DFT results

Crystal & Space group & Method & Result \\
\hline
GaCr4S8 & F-43m & DFT-r2SCAN & Re ε$_{r}$ at 633 nm wavelength 10; Im(ε) at 633 nm 4.4 \\
InAu$_{2}$Nd & Fm$\bar{3}$m & DFT-r2SCAN & Nd 5d PDOS at E$_{F}$ (states/eV/Nd atom) 0.61; Au 5d PDOS at E$_{F}$ (states/eV/Au atom) 0.078; In 5s PDOS at E$_{F}$ (states/eV/In atom) 0.027; In 5p PDOS at E$_{F}$ (states/eV/In atom) 0.49 \\
NpHgTl$_{2}$Br$_{6}$ & R3 & r2SCAN+rVV10 & magnetic moment per atom 0.30 μB per atom \\
Zr2Pt3 & Cmcm & DFT-r2SCAN & EFG tensor eigenvalue V$_{zz}$ for Zr 3.18 ×10²¹ V/m²; quadrupole asymmetry parameter for zirconium 0.30; Zr quadrupolar coupling constant C$_{Q}$ (absolute value) 13.5 MHz; frequency of the uppermost Zr NQR line 4.00 MHz \\